Computed values

Y5Fe2In4 [Pbam]; r2SCAN; V/N: 24.2 Å³/atom
monoclinic RbTlHg2F8 (rubidium thallium mercury fluoride) [P2/m]; r2SCAN; V/N: 16.5 Å³/atom
monoclinic CuScW2O8 (copper scandium tungsten oxide) [C2/c]; r2SCAN; V/N: 11.4 Å³/atom
tetragonal Mg-In-Al compound Mg2In8Al [P4/mmm]; r2SCAN; V/N: 24.5 Å³/atom